First-principles data

- La$_{3}$BS$_{6}$ in Cmc2$_{1}$: r²SCAN average Bader charge of La 1.94 e, average Bader charge of B 1.56 e, average Bader charge of S -1.23 e
- SrAg$_{3}$Si in P4/nmm: r²SCAN distance between the nearest silver and silicon atoms 2.51 angstrom, distance between the nearest strontium and silver atoms 3.28 angstrom
- BaAg$_{2}$SiO$_{4}$ in I222: HSE06 computed E$_{g}$ (direct) 3.24 eV, computed energy gap including spin-orbit interaction 2.04 eV
- LaPd2PtP in P4/nmm: r²SCAN distance between the nearest platinum and phosphorus atoms 2.32 angstrom, distance between the nearest palladium and phosphorus atoms 2.40 angstrom, distance between the nearest lanthanum and platinum atoms 3.01 angstrom
- Sr$_{2}$MnTe$_{2}$F$_{2}$ in P-4m2: r²SCAN ratio of bulk modulus to shear modulus 1.94, compressional wave velocity 3.98 km s⁻¹, shear sound velocity 2.20 km s⁻¹, mean acoustic wave velocity 2.45 km s⁻¹, Debye temperature 251 K, minimum lattice thermal conductivity 0.55 W/m-K
- Mg$_{2}$Ag$_{3}$Sn$_{2}$ in Immm: r²SCAN average volume per atom 21.2 Å3/atom
- C3H11Br3InNSi in P21/c: r2SCAN+rVV10 electron effective mass along b 0.68 m₀, electron effective mass along a direction 19° from [001] 0.85 m₀, effective electron mass at 19° to the a* axis 0.90 m₀
- VGaAl$_{2}$ in I4/mmm: r²SCAN avg. Bader vol. (V) 13.4 Å3, avg. Bader vol. (Ga) 17.6 Å3, avg. Bader vol. (Al) 13.3 Å3